Computed values

SevenNet-0 (machine-learned potential) predicts that tetragonal Nb₄VRu intermetallic (#123) has a Voigt–Reuss–Hill shear modulus of 19.77 GPa, an E_Hill of 57.32 GPa, an elastic constant C11 of 228.3 GPa, an elastic constant C12 of 184.1 GPa, an elastic constant C13 of 173.4 GPa and an elastic constant C33 of 201.3 GPa.
MACE-MPA-0+D3(BJ) (machine-learned potential) predicts that triclinic TlIn₃H₄Se₄ (#1) has a Voigt–Reuss–Hill shear modulus of 7.33 GPa, an E_Hill of 17.89 GPa and a polycrystalline Poisson's ratio ν (Hill average) of 0.220.
PBEsol gives SnGeSeTe (R3m) a Voigt–Reuss–Hill shear modulus of 29.40 GPa, an E_Hill of 72.16 GPa, an elastic constant C11 of 95.49 GPa, an elastic constant C12 of 22.27 GPa and an elastic constant C13 of 29.21 GPa.
PET-OMat-S (machine-learned potential) predicts that tetragonal strontium molybdenum tungsten oxide (Sr₂MoWO₈) (#82) has a Voigt–Reuss–Hill shear modulus of 28.92 GPa, an E_Hill of 75.21 GPa, an ω_max(Γ) of the simulation cell of 865.9 cm-1, a ΔE_mix vs. I41/a SrWO₄ and I41/a SrMoO₄ of 0.501 meV per atom, a polycrystalline Poisson's ratio ν (Hill average) of 0.300 and a polycrystalline longitudinal sound velocity of 4.376 km s⁻¹.
PBEsol predicts that monoclinic lanthanum yttrium copper oxide (LaY₂Cu₃O₆) (#12) has a Voigt–Reuss–Hill shear modulus of 32.03 GPa, an E_Hill of 88.31 GPa, an ω_max(Γ) of the simulation cell of 667.9 cm-1, a ΔE_mix vs. R3̄m YCuO₂ and R3̄m LaCuO₂ of 8.503 meV per atom, a polycrystalline Poisson's ratio ν (Hill average) of 0.379 and a polycrystalline longitudinal sound velocity of 5.592 km s⁻¹.
SevenNet-l3i5 (machine-learned potential) gives LaCuGa (C2/m) a Voigt–Reuss–Hill shear modulus of 17.23 GPa, an E_Hill of 46.24 GPa, a polycrystalline Poisson's ratio ν (Hill average) of 0.342, a polycrystalline longitudinal sound velocity of 3.222 km s⁻¹, an isotropic aggregate V_S of 1.579 km s⁻¹ and a Debye temperature (elastic) of 189.0 K.
PET-OMat-S (machine-learned potential) predicts that tetragonal magnesium aluminum telluride (MgAl₂Te₄) (#111) has a Voigt–Reuss–Hill shear modulus of 15.76 GPa, an E_Hill of 40.20 GPa, an elastic constant C11 of 45.32 GPa, an elastic constant C12 of 29.63 GPa, an elastic constant C13 of 19.63 GPa and an elastic constant C33 of 42.42 GPa.
PBEsol gives monoclinic GeSiO₄ (#13) a Voigt–Reuss–Hill shear modulus of 170.5 GPa, an E_Hill of 423.4 GPa, a polycrystalline Poisson's ratio ν (Hill average) of 0.242, a polycrystalline longitudinal sound velocity of 9.634 km s⁻¹ and an isotropic aggregate V_S of 5.624 km s⁻¹.